Simulation summary

HSE12s predicts that BaSrSi3 in Amm2 (remark: doubtful: it includes the strain energy of another functional's geometry) has an energy relative to the composition-weighted average of Sr2Si3 and Ba2Si3 in their Cmcm forms of 10.95 meV/atom.